Calculated properties

Q: What does r²SCAN with a full core hole give for an O atom (neighbours Ga at 1.86 Å (which has 4 O), In at 2.04 Å (5 O), In at 2.31 Å (5 O); 1.98 Å from the defect) at an O vacancy (charge +2; the missing O was bonded to 1 In and 2 Ga; nearest metals Ga at 2.2 Å, In at 2.2 Å, Ga at 2.8 Å, Zn at 3.0 Å and In at 3.1 Å) in amorphous 2:3:1 indium-gallium-zinc oxide (broadening of 1 eV, energy axis shifted so the ZnO peak matches experiment) (remark: such values missed their lab check; a learned potential made the glass)?
A: The leading-edge position of the O K-edge XAS at σ_abs = 0.25 Mb is 531.44 eV, the E_centroid (O K-edge XAS, 528–548 eV) is 538.51 eV, the X-ray absorption peak energy E_p (O K edge, 1st of 5 peaks) is 532.7 eV, the O K-edge absorption peak energy (2nd of 5 peaks) is 535.8 eV, the O K-edge photoabsorption peak location (no. 3 of 5) is 539.2 eV and the photon energy of the 4th of 5 absorption maxima at the oxygen K edge is 541.5 eV.